Computed values

compound, symmetry, functional, bulk modulus K [GPa], experimental value
V2MnF6, P42/mnm, r²SCAN+U, 103, -
HgPbO3, R-3c, r2SCAN meta-GGA, 134, -
Ru2FeB, P-6m2, r2SCAN meta-GGA, 250, -
Zn3Te2Se, Cc, r²SCAN+rVV10, 57, -
ZrMn2Be3, P6/mmm, r2SCAN meta-GGA, 110, -
OsTcB4, P-6m2, r2SCAN meta-GGA, 338, -
rock-salt LaP, Fm-3m, r²SCAN+rVV10, 78, bulk modulus = 67 GPa
TiCrC2, P63/mmc, r2SCAN meta-GGA, 258, -
TiSc2O5, C2/m, r2SCAN meta-GGA, 160, -
FeO, P42/mmc, r²SCAN+U, 141, "FeO (wüstite, Fm-3m): bulk modulus = 153 GPa (298 K, isothermal, K' fixed at 4)"
Ni3Zn2Cd3Mg13O21, Cm, r²SCAN+U, 171, -
Ga3KTe8Cl12, R32, r²SCAN+rVV10, 13, -